Calculated properties

formula & space group & system & functional & total magnetic moment per cell [μ_B] & largest atomic spin magnetic moment [μ_B] \\
\hline
Cs$_2$SeS$_2$ & #36 & Cl at the S position, 1 in 12 & r2SCAN & 1 & 0.253 \\
ZnN$_6$ & #5 & neutral vacant N site (site 6 of 8), 42-atom cell & PBEsol & 1 & 0.169 \\